At the r²SCAN+D3(BJ) level, the (110) face of silver aluminum oxide AgAlO$_2$ in I$\bar{4}$2d, tetragonal (thickness t = 5.2 Å) shows an ionization potential (IP) of 5.82 eV.